First-principles data

According to DFT-r2SCAN, EuHAsO4 (space group P2/c) has an occupation n_4s per As atom of 0.6, a centroid of the occupied As 4s PDOS (E_F = 0) of -12.80 eV, an occupation n_4p per As atom of 1.2, a centroid of the occupied As 4p PDOS (E_F = 0) of -8.94 eV, an occupation n_2p per O atom of 4.7 and a centroid of the occupied O 2p PDOS (E_F = 0) of -6.68 eV.

At the DFT-r2SCAN level, CrHoB4 (space group Pbam) shows a ⟨V_Bader⟩(Ho) of 13.1 Å3, a ⟨V_Bader⟩(Cr) of 9.4 Å3 and a ⟨V_Bader⟩(B) of 9.0 Å3.

According to r²SCAN+rVV10, Cu2BaGeSe4 (space group I222) has an occupation n_5p per Ba atom of 6.0, a Ba 5p-band center vs. VBM (occupied states) of -13.58 eV, an occupation n_3d per Cu atom of 9.8, a Cu 3d-band center vs. VBM (occupied states) of -2.20 eV, an occupation n_4s per Ge atom of 1.3 and a Ge 4s-band center vs. VBM (occupied states) of -10.51 eV.

According to DFT-r2SCAN, Mg6NiBi2 (space group P-62m) has an ε_2 at 0.5 eV excluding the intraband (Drude) term of 2.4, an ε_2 at 0.75 eV excluding the intraband (Drude) term of 4.5, an ε_2 at 1 eV excluding the intraband (Drude) term of 8.2, an ε_2 at 1.25 eV excluding the intraband (Drude) term of 22, an ε_2 at 1.5 eV excluding the intraband (Drude) term of 29 and an ε_2 at 2 eV excluding the intraband (Drude) term of 32.